{"compound": "trigonal Zr₃S₂Te₄", "space_group": "P3m1", "method": "rVV10", "remark": "doubtful", "density of states within about 0.4 eV of the Fermi energy [states/eV per atom]": 0.336}
{"compound": "rhombohedral Ag₃Cu₄ intermetallic", "space_group": "R3̄m", "system": "Mg substituting for Ag (next to 12 Ag), x_Mg = 16.7%", "method": "DFT (PBEsol)", "density of states within about 0.4 eV of the Fermi energy [states/eV per atom]": 0.292}
{"compound": "tetragonal U₂SbN₂", "space_group": "I4/mmm", "method": "DFT (PBEsol)", "lattice parameter a [Å]": 3.818, "lattice parameter c [Å]": 12.10, "calculated density [g/cm³]": 11.78, "⟨d_NN⟩ [Å]": 2.439, "smallest interatomic separation [Å]": 2.226, "experiment": "a = 3.894, c = 12.337 Å ((Na,Bi)2O2Cl type), density = 11.116 g/cm³ ((Na0.25Bi0.75)2O2Cl type, X-ray density)"}
{"compound": "trigonal dititanium carbide (Ti₂C)", "space_group": "P3̄m1", "system": "(112̄0)-oriented surface, 9.1 Å thick film", "method": "HSE06 hybrid DFT", "work function φ [eV]": 3.27}
{"compound": "(100) orthorhombic lead cadmium tin telluride PbCdSnTe₃ surface", "space_group": "Imm2", "system": "6.6 Å thick film", "method": "HSEsol+SOC", "remark": "doubtful", "density of states within about 0.2 eV of the Fermi energy [states/eV per atom]": 0.281}
{"compound": "CoPTe", "space_group": "P21/c", "system": "(110) surface, 12.2 Å film", "method": "DFT (PBEsol)", "specific surface energy [J/m²]": 1.32}
{"compound": "hexagonal TaNi₇ intermetallic", "space_group": "P6̄m2", "method": "r2SCAN meta-GGA", "lattice parameter a [Å]": 5.046, "lattice parameter c [Å]": 4.077}
{"compound": "CaHfIr", "space_group": "P4/nmm", "system": "(100) surface, 4.5 Å film", "method": "PET-OMat-S (machine-learned potential)", "specific surface energy [J/m²]": 0.87}